{"compound": "CoCu2Al4", "space_group": "C2/m", "system": "Ag substituting for Cu, 1 in 10", "method": "BEEF-vdW", "DOS within ~0.4 eV of E_F [states/eV per atom]": 0.539}
{"compound": "trigonal SrZnBiH", "space_group": "#156", "method": "r2SCAN+D4", "hole conductivity effective mass (directional harmonic mean) [mₑ]": 0.100}
{"compound": "monoclinic InGaAl4Sb6", "space_group": "#6", "method": "DFT-r2SCAN", "a-axis length [angstrom]": 7.637, "b lattice parameter [angstrom]": 4.406, "cell parameter along the c axis [angstrom]": 10.78}
{"compound": "NbWTe4", "system": "sheet", "method": "DFT-r2SCAN", "a-axis length [angstrom]": 3.621, "mean NN distance [angstrom]": 2.744, "thickness between the outermost atoms [angstrom]": 3.784, "average distance between W and its 6 nearest neighbours [angstrom]": 2.747, "average distance between Nb and its 6 nearest neighbours [angstrom]": 2.799}
{"compound": "triclinic Cd2SnGeP3As", "space_group": "#1", "method": "DFT-PBEsol", "speed of sound (longitudinal, polycrystalline) [km s⁻¹]": 4.641, "transverse elastic wave velocity in the polycrystal [km s⁻¹]": 2.502, "Debye characteristic temperature from elastic data [K]": 287.2}
{"compound": "monoclinic VSnPtSe6", "space_group": "#8", "system": "two-dimensional structure, 2L", "method": "DFT (LDA)", "DOS within ~0.2 eV of E_F [states/eV per atom]": 0.411, "spin polarization around the Fermi energy [%]": 84.19, "maximum local spin moment [Bohr magnetons]": 1.110}
{"compound": "monoclinic Cs4Sn2BrCl3I4", "space_group": "#12", "method": "DFT-PBEsol", "hole conductivity effective mass (directional harmonic mean) [mₑ]": 0.206, "mixing energy relative to Cs2SnCl2I2 and Cs2SnBr2I2 in the I4/mmm structure [meV per atom]": 0.895}
{"compound": "cubic TaRuCoGa", "space_group": "#216", "system": "neutral Ru_Co, 32-atom host supercell, chemical potentials taken from the elemental phases", "method": "DFT-PBEsol", "formation enthalpy [eV]": -0.5}
{"compound": "HfTiV2O8", "system": "slab cut parallel to the (100) plane, roughly 10 angstroms thick, using the ordered phase's crystallographic axes", "method": "DFT-HSE06", "net spin moment [μB/atom]": 0.2}
{"compound": "orthorhombic BeZnMg6S8", "space_group": "#38", "method": "DFT-PBEsol", "remark": "doubtful", "hole conductivity effective mass (directional harmonic mean) [mₑ]": 0.615}
{"compound": "Zr2NbAu", "space_group": "P4/mmm", "system": "(110) surface, 4.8 Å film", "method": "DFT-r2SCAN", "remark": "doubtful", "DOS within ~0.2 eV of E_F [states/eV per atom]": 1.160}
{"compound": "(100)-oriented tetragonal CaMnFeSi2 surface", "space_group": "#119", "system": "d_slab = 7.7 Å", "method": "HISS", "remark": "doubtful: it includes the strain energy of another functional's geometry", "specific surface energy [J/m²]": 1.2}
{"compound": "(11-20)-oriented trigonal InAlNSb surface", "space_group": "#156", "system": "d_slab = 7.8 Å", "method": "DFT-PBEsol", "specific surface energy [J/m²]": 0.2}
{"compound": "rhombohedral BaCa2As2O8", "space_group": "#148", "method": "DFT-PBEsol", "calculated width of the largest electronic gap close to E_F [eV]": 3.828, "calculated electronic gap between occupied and empty levels [eV]": 3.828}
{"compound": "(100)-oriented tetragonal CsAgCdTe2 surface", "space_group": "#119", "system": "d_slab = 9.1 Å", "method": "PET-OMAD-S (machine-learned potential)", "specific surface energy [J/m²]": 0.3}
{"compound": "rhombohedral Mg4Ta3TiN8", "space_group": "#166", "system": "O_N (next to 3 Mg, 2 Ta and 1 Ti), substituted fraction x = 1/16", "method": "DFT-PBEsol", "energy of substitution [eV]": -2.0}
{"compound": "monoclinic silver permanganate (AgMnO4)", "space_group": "#14", "system": "(010) surface plane, d_slab = 12.5 Å", "method": "DFT-HSE06", "electron affinity [eV]": 5.2}
{"compound": "monoclinic Ti6O", "space_group": "#12", "system": "C_O, substituted fraction x = 1/4", "method": "DFT-r2SCAN", "a-axis length [angstrom]": 5.113, "b lattice parameter [angstrom]": 8.856, "cell parameter along the c axis [angstrom]": 4.752, "average nearest-neighbor distance at the 6-coordinate dopant site [angstrom]": 2.100, "lattice volume change on a per-atom basis [%]": 0.906}
{"compound": "(010)-oriented monoclinic SrZn2F6 surface", "space_group": "#12", "system": "d_slab = 8.0 Å", "method": "r2SCAN+SOC", "IP [eV]": 7.7}
{"compound": "(11-20)-oriented monoclinic RuCo2Ni2Al5 surface", "space_group": "#8", "system": "d_slab = 8.1 Å", "method": "HISS", "calculated bandgap energy [eV]": 0.0}
{"compound": "tetragonal Sr4BiP2", "space_group": "#122", "system": "La_Sr, substituted fraction x = 1/16", "method": "DFT-HSE06", "DOS within ~0.4 eV of E_F [states/eV per atom]": 0.561}
{"compound": "Nb4N5", "space_group": "I4/m", "method": "WC", "DOS within ~0.4 eV of E_F [states/eV per atom]": 0.248}
{"compound": "cubic CaHfIrGa", "space_group": "#216", "method": "DFT-PBEsol", "bulk modulus B [GPa]": 134}
{"compound": "monoclinic gadolinium pyrosilicate (Gd2Si2O7)", "space_group": "#14", "system": "(010) surface plane, d_slab = 5.5 Å", "method": "DFT-r2SCAN", "electron affinity [eV]": 2.2}
{"compound": "hexagonal YScCSe", "space_group": "#186", "method": "DFT-r2SCAN", "formation enthalpy [eV atom⁻¹]": -1.4}
{"compound": "(110)-oriented tetragonal Nb2Au3 surface", "space_group": "#139", "system": "d_slab = 8.1 Å", "method": "DFT-PBEsol", "specific surface energy [J/m²]": 1.9}
{"compound": "hexagonal barium gallate (BaGa2O4)", "space_group": "#182", "method": "SevenNet-0+D3(BJ) (machine-learned potential)", "V/N [Å³ per atom]": 16}
{"compound": "monoclinic In2Ga6N7Sb", "space_group": "#6", "system": "O_N (site 5 of 7), substituted fraction x = 1/14", "method": "DFT-PBEsol", "a-axis length [angstrom]": 5.306, "b lattice parameter [angstrom]": 3.183, "cell parameter along the c axis [angstrom]": 13.56, "average nearest-neighbor distance at the 4-coordinate dopant site [angstrom]": 2.094, "lattice volume change on a per-atom basis [%]": -0.188}
{"compound": "monoclinic ordered GaSe0.5S0.5", "space_group": "#10", "system": "two-dimensional structure, number of layers: 1", "method": "MS0", "electron affinity [eV]": 3.6}
{"compound": "Sc5Ag4Al", "space_group": "P4/mmm", "method": "DFT-r2SCAN", "formation enthalpy [eV atom⁻¹]": -0.3}
{"compound": "(110)-oriented tetragonal W3Cr2 surface", "space_group": "#123", "system": "d_slab = 8.6 Å", "method": "DFT-r2SCAN", "calculated bandgap energy [eV]": 0.0}
{"compound": "(100)-oriented tetragonal PtAg3 surface", "space_group": "#139", "system": "d_slab = 4.0 Å", "method": "WC", "remark": "doubtful: it includes the strain energy of another functional's geometry", "specific surface energy [J/m²]": 1.4}